1. clean (110) facet of W, reaction MoCl5 → MoCl4* + Cl* at a full inhibitor layer of pinacolborane (bound by HBpin → BC6H12O2* + ½ H2; 2.7 per nm²), in-plane cell area 1.48 nm², pressure of the gas 10 Pa: transition-state theory on optB88-vdW//r²SCAN+rVV10 (remark: not checked against measurements; each molecule is taken to wait as the bound ion; from a constrained structure, not a true saddle; the adsorbed precursor is ionized, so this holds only at about one per cell; the inhibitors move aside, over an unknown barrier; the rate leaves out the wait in a deeper state, so may be far too fast; the top may be a constrained point on the way into the layer; with estimated vibrations) Arrhenius parameter Ea for the rate constant from the adsorbed state at 400 °C 1.36 eV, log10 of the rate constant from the adsorbed state in s⁻¹ at 400 °C 2.0
2. a-HfO2 (6.7 OH/nm²), reaction [C7H17NO2Si]H* + Hf(NMe2)4 → [C7H17NO2Si]Hf(NMe2)3* + HNMe2 (Hf(NMe2)4 = tetrakis(dimethylamido)hafnium) at a full inhibitor layer of (3-aminopropyl)triethoxysilane (bound by APTES + H* → SiC7H18NO2* + C2H6O; 1.7 per nm²), in-plane cell area 1.19 nm², pressure of the gas 10 Pa: transition-state theory on HSE06-D3(BJ)//r²SCAN+rVV10 (remark: not checked against measurements; one patch of a glass that a learned potential made; with estimated vibrations) Arrhenius parameter Ea for the rate constant from the adsorbed state at 250 °C 0.74 eV, log10 of the rate constant from the adsorbed state in s⁻¹ at 250 °C 5.0, log10 of the reaction probability per impingement at T = 250 °C -6.6
3. a-SiO2 (4.1 OH/nm²), reaction [C6H6O3P]* + Ru(tmm)(CO)3 → [C6H6O3P]Ru(tmm)(CO)2* + CO (Ru(tmm)(CO)3 = tricarbonyl(trimethylenemethane)ruthenium) at a full inhibitor layer of phenylphosphonic acid (bound by PhPO3H2 + OH* → PC6H6O3* + H2O; 3.4 per nm²), in-plane cell area 1.45 nm², pressure of the gas 10 Pa: transition-state theory on r²SCAN+rVV10 (remark: not checked against measurements; an unconfirmed saddle; one patch of a glass that a learned potential made; the slab has a lower form; with estimated vibrations) Arrhenius parameter Ea for the rate constant from the adsorbed state at 250 °C 1.83 eV, log10 of the pre-exponential factor for the reaction from the adsorbed state in s⁻¹ at 250 °C 11.9, log10 of the rate constant from the adsorbed state in s⁻¹ at 250 °C -5.7, base-10 logarithm of the reverse rate coefficient in s⁻¹ at 250 °C 9.2, log10 of the reaction probability per impingement at T = 250 °C -18.7